Simulation summary

With transition-state theory on optB88-vdW//r²SCAN+rVV10, we obtain for the reaction O-H* + SiH2(NEt2)2 → O-SiH2(NEt2)* + HNEt2 (SiH2(NEt2)2 = bis(diethylamino)silane) at a full inhibitor layer of (dimethylamino)trimethylsilane (bound by SiMe3(NMe2) + H* → SiC3H9* + C2H7N; 0.7 per nm²) on methylated amorphous SiO₂ as a model for SiOCH, with 2.8 Si–CH₃ nm⁻² and 1.4 OH nm⁻² (A = 1.45 nm², P = 10 Pa) (remark: not checked against measurements; a higher saddle may lie on the way; an unconfirmed saddle; one patch of a glass that a learned potential made; the slab may have a lower form; with estimated vibrations) an Ea(from adsorbed state, 250 °C) in the Arrhenius rate law of 1.02 eV, a lg(k/s⁻¹) for the reaction starting from the adsorbed state, 250 °C of 1.6 and a log10 of the reaction probability at 250 °C of -8.0. With transition-state theory on rev-vdW-DF2//r²SCAN+rVV10, we obtain for the reaction MoCp2H2 → MoH(C5H5)2* + H* (MoCp2H2 = bis(cyclopentadienyl)dihydridomolybdenum) at a full inhibitor layer of butanethiol (bound by BuSH → C4H9* + S* + ½ H2; 2.7 per nm²) on bare (110) face of tungsten (A = 1.48 nm², P = 10 Pa) (remark: not checked against measurements; a spectator ligand has slipped on or left its metal; an unconfirmed saddle; the inhibitors move aside, over an unknown barrier; the top may be a constrained point on the way into the layer; with estimated vibrations) an Ea(from adsorbed state, 250 °C) in the Arrhenius rate law of 0.60 eV, a lg(k/s⁻¹) for the reaction starting from the adsorbed state, 250 °C of 6.5, a log10(k_−1/s⁻¹) for the reverse step at 250 °C of 7.1 and a log10 of the reaction probability at 250 °C of -5.6. With transition-state theory on r²SCAN+rVV10, we obtain for the reaction HfCl4 → HfCl3* + Cl* at a full inhibitor layer of butanethiol (bound by BuSH → C4H9S* + ½ H2; 5.7 per nm²), less one molecule per cell, on bare (0001) face of ruthenium (A = 1.57 nm², P = 10 Pa) (remark: not checked against measurements; from a constrained structure, not a true saddle; the top may be a constrained point on the way into the layer; with estimated vibrations) an Ea(from adsorbed state, 250 °C) in the Arrhenius rate law of 0.65 eV, a base-10 logarithm of the Arrhenius A factor for reaction from the adsorbed precursor state in s⁻¹ at 250 °C of 12.1, a lg(k/s⁻¹) for the reaction starting from the adsorbed state, 250 °C of 5.8, a log10(k_−1/s⁻¹) for the reverse step at 250 °C of -0.2 and a log10(forward TOF / s⁻¹) at 250 °C, without the back reaction of -3.6. With transition-state theory on optB88-vdW//r²SCAN+rVV10, we obtain for the reaction Ru(tmm)(CO)3 → Ru(tmm)(CO)2* + CO (Ru(tmm)(CO)3 = tricarbonyl(trimethylenemethane)ruthenium) at a full inhibitor layer of benzotriazole (bound by benzotriazole + NH2* → C6H4N3* + NH3; 3.4 per nm²) on a-Si₃N₄ surface bearing 4.3 NH₂ groups and 4.3 NH groups per nm² (A = 1.16 nm², P = 10 Pa) (remark: not checked against measurements; from a constrained structure, not a true saddle; its edge-sharing tetrahedra may be unusually reactive; one patch of a glass that a learned potential made; the slab has a lower form; with estimated vibrations) an Ea(from adsorbed state, 250 °C) in the Arrhenius rate law of 3.57 eV, a lg(k/s⁻¹) for the reaction starting from the adsorbed state, 250 °C of -20.9 and a log10 of the reaction probability at 250 °C of -32.0.